Calculated properties

intermetallic Rh6SnPb [Cmmm] | MS2 (remark: doubtful: it includes the strain energy of another functional's geometry) | E_f: -0.2 eV atom⁻¹
indium tin selenide InSnSe3 [P-1] | r²SCAN | DOS within ~0.2 eV of EF: 0.238 states/eV per atom
manganese monogermanide [P6/mmm], (10-11)-oriented surface, thickness t = 10.8 Å | r²SCAN | surface energy: 1.7 J/m^2
AuAlS2 [P2/c], (110) surface, 12.6 Å film | r²SCAN | theoretical direct gap Eg,dir: 1.499 eV
intermetallic Mo2Ru3Ni [P-6m2], molybdenum-site tungsten, 25% W-doped | WC (remark: doubtful) | total spin moment ms of the cell: 0.001 μB | highest spin moment of any atom: 0.002 μB
intermetallic HfRuNiZn [Pmmm], hafnium-site titanium, 12.5% Ti-doped | HSE12 | DOS within ~0.4 eV of EF: 0.149 states/eV per atom
intermetallic Ba3Sr2Al5Sn [P-6m2], neutral strontium vacancy, supercell of 33 atoms | r²SCAN | average outward displacement of the defect's nearest neighbors: -0.089 Å | maximum host-atom displacement: 0.567 Å
plutonium(III) oxyfluoride [P4/nmm], oxygen-site nitrogen, sublattice concentration 1/8 | LDA+U | total spin moment ms of the cell: 39 μB | highest spin moment of any atom: 4.285 μB